PBEsol run on Y4Ni2Si3Ge (space group Cm) finished: formation energy = -0.9 eV/atom
HSE06 run on tetragonal FrLiHgSe₂ (space group No. 119) finished: mean electron effective mass = 0.15 m_e
r²SCAN+D4+SOC run on monoclinic BaLaAgS₃ (space group No. 11) (remark: doubtful: it includes the strain energy of another functional's geometry) finished: formation energy = -2.0 eV/atom
r2SCAN run on tetragonal Cr₂Ti₂NbN₅ (space group No. 107), neutral N vacancy defect (next to 1 Cr, 4 Nb and 1 Ti), vs. pure elements, 50 atoms/cell (remark: not the ground state) finished: formation energy = 1.6 eV